r2SCAN+rVV10 run on Co1 Ge4 Ni7 (Pm, #6) finished: DOS near E_F (about ±0.4 eV) = 0.470 states/eV per atom
r2SCAN run on ordered In1.5Ga1.5S4 (Imm2, #44), V_Ga[0] (6-fold site), 28-atom host supercell finished: DOS near E_F (about ±0.4 eV) = 0.096 states/eV per atom
PBEsol+U+SOC run on UO2 (Fm-3m) (remark: doubtful) finished: DOS near E_F (about ±0.4 eV) = 1.054 states/eV per atom
mBEEF run on Fe1 Sc3 Si3 (C2/m, #12), Ni_Fe, 1/6 substitution finished: DOS near E_F (about ±0.4 eV) = 0.566 states/eV per atom
r2SCAN run on Pd3 Ta1 (P21/m, #11) finished: DOS near E_F (about ±0.4 eV) = 0.413 states/eV per atom
MS-PBEl run on V8Ga2PbSi (I4/mmm) finished: DOS near E_F (about ±0.4 eV) = 0.731 states/eV per atom, excess enthalpy over a mechanical mixture of P4/mmm V4GaPb and P4/mmm V4GaSi = 46.04 meV/atom
r2SCAN+SOC run on Al1 Sn5 Zr10 (C2, #5), intermediate pair finished: DOS near E_F (about ±0.4 eV) = 0.569 states/eV per atom
r2SCAN run on C2 Se1 Y2 (P-1, #2), Zr_Y, 1/12 substitution finished: DOS near E_F (about ±0.4 eV) = 0.284 states/eV per atom